Computed values

Compound; Case; Theory; Remark; Result
the intermediate in the aqueous cleavage of the Sc-N bond of Sc(OH)F(H2O)-NHSc(OH)2(H2O) (a cluster model of ScN) by HF; "3 further explicit waters, etchant at 1 mol/L, a path on which the metal first binds the new group; at this point: with the bond whole and a new group other than water on the metal"; ωB97M-V/SMD//B3LYP-D4; -; "Wiberg bond index (WBI) for the Sc-N bond to the departing group 0.48; intrinsic atomic orbital partial charge on the central scandium atom 1.43 e; net atomic charge of the leaving N from IAO population analysis -1.01 e"
Si(100)-(2×1), with one H on each dimer atom; "band of the bend of CH bonded to two C (mixed with the C-C stretch of CH bonded to two C; the 4th highest in wavenumber of 9 such; one mode per cell) at the reacting site after the step Si-H* + SiPh(OMe)3 → Si-SiPh(OMe)2* + MeOH, 1.2 nm² cell"; DFT (PBEsol); the product may have lower forms; ν̃_harm 1065 cm⁻¹